At the r2SCAN level, LaInGa2O6 [Pbca] shows a heat of formation of -2.47 eV/atom.
At the r²SCAN+rVV10 level, GeSb2Se5 [P21/c] (no spin) shows a heat of formation of -0.27 eV/atom.
At the r²SCAN+rVV10 level, monoclinic Mn₃SiSe₅ [C2/m] shows a heat of formation of -0.74 eV/atom.
According to r2SCAN, orthorhombic Ge₃O₅ [Pbca] has a heat of formation of -1.67 eV/atom.
At the r2SCAN level, KLi2BaNb2As4 [P-4m2] shows a heat of formation of -0.74 eV/atom.
At the r2SCAN level, monoclinic TaIn₂O₅ [C2/c] shows a heat of formation of -2.26 eV/atom.
At the PBEsol level, orthorhombic Ni₉Fe₁₁Si₁₂ [Amm2] shows a heat of formation of -0.48 eV/atom.
At the r²SCAN+rVV10 level, monoclinic ZrMgTe₃ [P2₁/m] shows a heat of formation of -1.02 eV/atom.
According to r²SCAN+rVV10, orthorhombic TiGaBiS₅ [P2₁2₁2₁] has a heat of formation of -0.91 eV/atom.
At the r2SCAN level, tetragonal Cr₃Ta₂C₂ [I4/mmm] shows a heat of formation of -0.33 eV/atom.
According to r2SCAN, trigonal Mo₂AlN₅ [P3̄] has a heat of formation of -0.68 eV/atom.
At the r2SCAN level, hexagonal Zr₂Ge [P6₂22] shows a heat of formation of -0.79 eV/atom.